Compound & System & Theory & Remark & ΔE_elec of reaction [eV] & Free energy change of the reaction at 200 °C, 1 bar of each gas [eV] & Free energy change of the reaction at 300 °C, 1 bar of each gas [eV] & Free energy change of the reaction at 400 °C, 1 bar of each gas [eV] \\
\hline
reaction Mo(acac)3(g) + 0.4688 AlH3(N(CH3)3)(g) → Mo(s) + 0.4688 AlH3(g) + 51/16 CH2CCHCCH(g) + 0.4688 HCN(g) + 6 H2O(g) & acac: acetylacetonate & optB88-vdW//rev-vdW-DF2 & this method missed its lab check, putting depositions too far uphill & 15.49 & 7.60 & 6.12 & 4.65 \\
the reaction Ir(EtCp)(cod)(g) + 15/2 N2H4(g) → Ir(s) + 15 HCN(g) + 18 H2(g) & cod: 1,5-cyclooctadiene & r2SCAN+rVV10//rev-vdW-DF2 & this method missed its lab check, putting depositions too far uphill & 21.14 & -0.48 & -3.96 & -7.49 \\
RuCl4(g) + 4/3 SiH3CH3(g) → Ru(s) + 4/3 SiCl3CH3(g) + 2 H2(g) & - & optB88-vdW//rev-vdW-DF2 & this method missed its lab check, putting depositions too far uphill & -5.23 & -5.57 & -5.63 & -5.70 \\
the reaction Rh(CH2CHCH2)(CO)2(g) + 3/2 HCOOH(g) → Rh(s) + 3/2 CO2(g) + 3/2 C2H2(g) + 2 CO(g) + 5/2 H2(g) & - & RPBE//rev-vdW-DF2 & this method missed its lab check, putting depositions too far uphill & 4.35 & 0.58 & -0.07 & -0.72 \\